DFT results

We ran r²SCAN on Ni2Pd16B3 in #12 and found that its formation energy is -0.15 eV per atom. We ran r²SCAN on V2Ni in Cmmm and found that its formation energy is -0.19 eV per atom. We ran r2SCAN+rVV10 on RuInAs2 in #31 and found that its formation energy is -0.33 eV per atom. We ran r2SCAN+rVV10 on ZrWO5 in #12 and found that its formation energy is -2.88 eV per atom. We ran HSE06 on BaLaCu2O4 in Cmmm and found that its formation energy is -2.05 eV per atom. When Sc3O4 in #15 is calculated with r²SCAN, the formation energy is -3.59 eV per atom. When Ti4C in #166 is calculated with r²SCAN, the formation energy is -0.41 eV per atom. When Pd3SnO5 in #15 is calculated with r2SCAN+rVV10, the formation energy is -0.85 eV per atom. When K3RhO2 in #62 is calculated with r²SCAN, the formation energy is -1.10 eV per atom. We ran r2SCAN+U+rVV10 on NiMo2O7 in #7 and found that its formation energy is -1.76 eV per atom. We ran r2SCAN+U on CuSO4 in #15 and found that its formation energy is -1.33 eV per atom. Experimentally, CuSO4 (Pnma) has a formation enthalpy of -184 kcal/mol (298 K, anhydrous crystalline). We ran r²SCAN on TiTaMn3Co in #186 (spin polarisation off) and found that its formation energy is -0.02 eV per atom. We ran r²SCAN on Fe3Al4Si in #15 (spin polarisation off) and found that its formation energy is 0.08 eV per atom. When Cs3Fe3Ru4O16 in #215 is calculated with r2SCAN+U, the formation energy is -1.50 eV per atom. When Rb5S4F in #140 is calculated with r2SCAN+rVV10, the formation energy is -1.43 eV per atom. We ran r²SCAN on GeMo2N4 in #7 and found that its formation energy is -0.33 eV per atom.